Simulation summary

Q: What does PBEsol give for RhPt2Zn3 [P4/mmm, No. 123]?
A: The heat of formation is -0.5 eV atom⁻¹.

Q: What does r2SCAN give for CdZn3SeTeS2 [Amm2]?
A: The heat of formation is -0.8 eV atom⁻¹.